| crystal | case | method | remark | passivation reaction energy at the midgap Fermi level of amorphous InGaZnO4, chemical potential set by H2 molecules (negative if exothermic) [eV] |
|---|---|---|---|---|
| model 2 of the a-SiO2/a-InGaZnO4 interface with a nearby O vacancy and added H | 3.2 Å into the a-InGaZnO4 from interface 1 | r²SCAN | one site in one model; a nearby site is lower; a lower state of another sort isn't counted; a lower structure may be missing; the passivant doesn't stay bonded at the defect; includes a wider rearrangement of the stack; an unsure charge correction; not checked against measurements | -3.00 |